Computed values

Within rVV10, Sb2AsS2 in C2/m (P = 3 GPa) is found to have an electronic DOS in a window of about ±0.2 eV centered on the Fermi energy of 0.019 states/eV per atom.
NbVRu in I4mm was studied in r2SCAN+SOC, where its electronic DOS in a window of about ±0.2 eV centered on the Fermi energy equals 0.782 states/eV per atom and its mean Fermi velocity ⟨vF⟩ equals 4.155 10⁵ m/s.
VNb2CN2 in Amm2 (on the lattice of TaNb2CN2) was studied in rMS-RPBEl, where its electronic DOS in a window of about ±0.2 eV centered on the Fermi energy equals 0.569 states/eV per atom.
Within PBEsol, NiAs-type TiS ((10-10) plane strained biaxially by -2.4%) (remark: doubtful: the average over energy may be far from the value at the Fermi level itself, and can even change the other way) is found to have an electronic DOS in a window of about ±0.2 eV centered on the Fermi energy of 0.551 states/eV per atom.